First-principles data

## scandium titanium nitride (ScTi2N2) [C2/m]
DFT (r2SCAN) results
shear elastic modulus: 129 GPa
Young's modulus: 315 GPa

## Li3RhAl4 [Im-3m]
DFT (r2SCAN) results
shear elastic modulus: 62 GPa
Young's modulus: 151 GPa

## NiSn [P63/mmc]
DFT (r2SCAN) results
shear elastic modulus: 54 GPa
Young's modulus: 143 GPa

## intermetallic Rh3Ga [I4/mmm]
DFT (r2SCAN) results
shear elastic modulus: 98 GPa
Young's modulus: 260 GPa

## ZnIn2SnO6 [R3]
r2SCAN+rVV10 results
shear elastic modulus: 64 GPa
Young's modulus: 171 GPa

## intermetallic CaMg2Ni9 [R-3m]
DFT (r2SCAN) results
shear elastic modulus: 69 GPa
Young's modulus: 176 GPa

## NiFeO(PO4) [Pnma]
DFT (r2SCAN) results
shear elastic modulus: 60 GPa
Young's modulus: 159 GPa

## Ag2CdSiTe3Se [Cm]
DFT (r2SCAN) results
shear elastic modulus: 15 GPa
Young's modulus: 39 GPa

## intermetallic MnNi4Ga3 [R-3m]
DFT (r2SCAN) results
shear elastic modulus: 55 GPa
Young's modulus: 148 GPa

## BaInO3 [Pm-3m]
DFT (r2SCAN) results
shear elastic modulus: 46 GPa
Young's modulus: 122 GPa

## lutetium iron boride (LuFeB4) [Pbam]
DFT (r2SCAN) results
shear elastic modulus: 198 GPa
Young's modulus: 451 GPa

## B4C [Cm]
DFT (r2SCAN) results
shear elastic modulus: 212 GPa
Young's modulus: 495 GPa
measured: B4C (R-3m): Young's modulus = 441 GPa (ceramic, hot pressed); B4C (rhombohedral, R-3m): shear modulus = 186.5 GPa (298 K)

## GeAs4Te7 [P-3m1]
r2SCAN+D4 results
shear elastic modulus: 25 GPa
Young's modulus: 60 GPa

## L12 Fe3Ge
DFT (r2SCAN) results
shear elastic modulus: 74 GPa
Young's modulus: 193 GPa

## TiSe3 [P21/m]
r2SCAN+rVV10 results
shear elastic modulus: 23 GPa
Young's modulus: 57 GPa

## calcium bismuth vanadium oxide (CaBiVO5) [Pbca]
r2SCAN+U results
shear elastic modulus: 38 GPa
Young's modulus: 98 GPa

## LaNi2As2 [P4/nmm]
DFT (r2SCAN) results
shear elastic modulus: 58 GPa
Young's modulus: 151 GPa

## intermetallic Fe3Ga4 [C2/m]
DFT (r2SCAN) results
shear elastic modulus: 66 GPa
Young's modulus: 169 GPa

## Ta6Fe16Ge7 [Fm-3m]
DFT (r2SCAN) results
shear elastic modulus: 65 GPa
Young's modulus: 173 GPa

## cobalt titanium sulfide (CoTi4S8) [C2/m]
DFT (r2SCAN) results
shear elastic modulus: 48 GPa
Young's modulus: 115 GPa

## CoGa4Al [I4/mcm]
DFT (r2SCAN) results
shear elastic modulus: 42 GPa
Young's modulus: 110 GPa

## potassium mercury tin telluride (K2HgSnTe4) [I-42m]
DFT (r2SCAN) results
shear elastic modulus: 10 GPa
Young's modulus: 26 GPa

## BaMn2O4 [Pbcm]
r2SCAN+U results
shear elastic modulus: 52 GPa
Young's modulus: 130 GPa

## Sc4SiS2 [Cmcm]
DFT (r2SCAN) results
shear elastic modulus: 52 GPa
Young's modulus: 132 GPa

## BaSrNI [R-3m]
r2SCAN+rVV10 results
shear elastic modulus: 24 GPa
Young's modulus: 61 GPa

## murchisite (Cr5S6) [P-31c]
DFT (r2SCAN) results
shear elastic modulus: 26 GPa
Young's modulus: 71 GPa

## LaPS [Pnma]
DFT (r2SCAN) results
shear elastic modulus: 44 GPa
Young's modulus: 109 GPa

## lithium iron gallium oxide (Li4Fe3GaO8) [R-3m]
DFT (r2SCAN) results
shear elastic modulus: 79 GPa
Young's modulus: 197 GPa

## yttrium scandium iron germanide (Y2ScFeGe3) [C2/m]
DFT (r2SCAN) results
shear elastic modulus: 61 GPa
Young's modulus: 149 GPa

## silver hafnium sulfide (Ag2HfS3) [Cmce]
DFT (r2SCAN) results
shear elastic modulus: 22 GPa
Young's modulus: 61 GPa

## ZrPt2Cu [P4/mmm]
DFT (r2SCAN) results
shear elastic modulus: 49 GPa
Young's modulus: 136 GPa

## yttrium iron germanide (Y4FeGe8) [Pmm2]
DFT (r2SCAN) results
shear elastic modulus: 49 GPa
Young's modulus: 121 GPa